{"compound": "defect chalcopyrite In2Te4Zn", "system": "temperature: 600, bands: hse06, carriers: holes, doping: 19", "method": "r²SCAN's bands fitted to HSE06's (with spin-orbit coupling)", "band gap of the bands used, in HSE06 with spin-orbit coupling [eV]": 1.41}
{"compound": "BaS3Te", "space_group": "Pnma", "method": "r²SCAN's bands fitted to HSE06's (with spin-orbit coupling)", "band gap of the bands used, in HSE06 with spin-orbit coupling [eV]": 2.63}
{"compound": "chalcopyrite BeP2Si", "method": "r²SCAN's bands fitted to HSE06's (with spin-orbit coupling)", "band gap of the bands used, in HSE06 with spin-orbit coupling [eV]": 1.85}
{"compound": "Bi2ClScSe4", "space_group": "C2/m", "method": "r²SCAN's bands fitted to HSE06's (with spin-orbit coupling)", "band gap of the bands used, in HSE06 with spin-orbit coupling [eV]": 1.32}
{"compound": "SSe3Zn4", "space_group": "R3m", "method": "r²SCAN's bands fitted to HSE06's (with spin-orbit coupling)", "band gap of the bands used, in HSE06 with spin-orbit coupling [eV]": 2.40}
{"compound": "Lu2O6W", "space_group": "P2/c", "method": "r²SCAN's bands fitted to HSE06's (with spin-orbit coupling)", "band gap of the bands used, in HSE06 with spin-orbit coupling [eV]": 4.67}
{"compound": "Bi3SbTe6", "space_group": "R-3m", "method": "r²SCAN's bands fitted to HSE06's (with spin-orbit coupling)", "band gap of the bands used, in HSE06 with spin-orbit coupling [eV]": 0.12}
{"compound": "Ba2CuO4Sc", "space_group": "P4/mmm", "method": "r²SCAN's bands fitted to HSE06's (with spin-orbit coupling)", "band gap of the bands used, in HSE06 with spin-orbit coupling [eV]": 3.40}
{"compound": "Ag2BeSiTe4", "space_group": "I-4", "method": "r²SCAN's bands fitted to HSE06's (with spin-orbit coupling)", "band gap of the bands used, in HSE06 with spin-orbit coupling [eV]": 1.60}
{"compound": "AlCuHg2S4", "space_group": "I-4", "method": "r²SCAN's bands fitted to HSE06's (with spin-orbit coupling)", "band gap of the bands used, in HSE06 with spin-orbit coupling [eV]": 1.33}
{"compound": "AsSe2", "space_group": "P2_1", "system": "temperature: 600, bands: hse06, carriers: holes, doping: 19", "method": "r²SCAN's bands fitted to HSE06's (with spin-orbit coupling)", "band gap of the bands used, in HSE06 with spin-orbit coupling [eV]": 0.97}
{"compound": "CuZn2AlTe4", "space_group": "I-42m", "method": "r²SCAN's bands fitted to HSE06's (with spin-orbit coupling)", "band gap of the bands used, in HSE06 with spin-orbit coupling [eV]": 2.04}
{"compound": "MgCdSi2P4", "space_group": "I-4", "method": "r²SCAN's bands fitted to HSE06's (with spin-orbit coupling)", "band gap of the bands used, in HSE06 with spin-orbit coupling [eV]": 2.11}
{"compound": "Ag2GeMgS4", "space_group": "Pc", "system": "temperature: 900, bands: hse06, carriers: electrons, doping: 19", "method": "r²SCAN's bands fitted to HSE06's (with spin-orbit coupling)", "band gap of the bands used, in HSE06 with spin-orbit coupling [eV]": 2.56}
{"compound": "CdCu2GeS2Te2", "space_group": "C2", "method": "r²SCAN's bands fitted to HSE06's (with spin-orbit coupling)", "band gap of the bands used, in HSE06 with spin-orbit coupling [eV]": 0.97}
{"compound": "InNaO2", "space_group": "R-3m", "method": "r²SCAN's bands fitted to HSE06's (with spin-orbit coupling)", "band gap of the bands used, in HSE06 with spin-orbit coupling [eV]": 3.59}